formula, system, theory, mean Bader charge of Sn [e], mean Bader charge of Hf [e], mean Bader charge of O [e]
"Sn-doped m-HfO2 (P21/c), 6.25 cat% Sn", "+2% biaxial strain relative to the polar phase's (111) plane, lowest-energy orientation for this phase, one Hf30Sn2O64 SQS cell", r²SCAN+rVV10, 2.61, 2.72, -1.36
HfO2 in the polar orthorhombic Pca2_1 structure doped with Sn at 3.12% of cation sites and containing uncompensated O vacancies at 1.56% of O sites, "stress-free, Hf31SnO63 SQS supercell, one configuration", r²SCAN+rVV10, 1.46, 2.73, -1.36